{"formula": "tetragonal Pb0.667Ca0.333TiO3 with a 180° domain wall parallel to (100)", "case": "one random arrangement of 180 sites", "xc": "LDA on r2SCAN+rVV10 geometries", "remark": "not checked against measurements; the walls aren't all flat; may not be converged with the cell's length", "average domain wall migration barrier per unit area for a one-step advance of a flat wall [mJ/m²]": 173}